DFT results

## Tl$_2$CuAsO$_4$ (P2$_1$)
BSE on r2SCAN results
O K-edge linear dichroism: 1.81 Mb
E$_{CBM}$ − E$_{peak}$ for the first O K-edge XANES peak (BSE): -0.9 eV

## Na2Cd2TeO6 (C2/m)
BSE on r2SCAN results
O K-edge linear dichroism: 1.97 Mb
E$_{CBM}$ − E$_{peak}$ for the first O K-edge XANES peak (BSE): 0.9 eV

## orthorhombic calcium tin oxide
BSE on r2SCAN results
O K-edge linear dichroism: 1.34 Mb
E$_{CBM}$ − E$_{peak}$ for the first O K-edge XANES peak (BSE): -0.5 eV

## Li$_3$AuO$_3$ (P4$_2$/mnm)
BSE on r2SCAN results
O K-edge linear dichroism: 3.35 Mb
E$_{CBM}$ − E$_{peak}$ for the first O K-edge XANES peak (BSE): 2.5 eV

## perovskite calcium titanium oxide (Pnma)
BSE on r2SCAN results
O K-edge linear dichroism: 1.27 Mb
E$_{CBM}$ − E$_{peak}$ for the first O K-edge XANES peak (BSE): 0.4 eV

## barium orthoarsenate (Ba$_3$(AsO$_4$)$_2$) (R$\bar{3}$m)
BSE on r2SCAN results
O K-edge linear dichroism: 2.03 Mb
E$_{CBM}$ − E$_{peak}$ for the first O K-edge XANES peak (BSE): 2.3 eV

## DyBi$_2$O$_4$Br (P4/mmm)
BSE on r2SCAN results
O K-edge linear dichroism: 1.09 Mb
E$_{CBM}$ − E$_{peak}$ for the first O K-edge XANES peak (BSE): -1.4 eV

## Al$_4$SiO$_8$ (C2/m)
BSE on r2SCAN results
O K-edge linear dichroism: 2.03 Mb
E$_{CBM}$ − E$_{peak}$ for the first O K-edge XANES peak (BSE): -1.2 eV

## Rb$_2$Zn$_2$O$_3$ (P2$_1$/c)
BSE on r2SCAN results
O K-edge linear dichroism: 1.71 Mb
E$_{CBM}$ − E$_{peak}$ for the first O K-edge XANES peak (BSE): -0.9 eV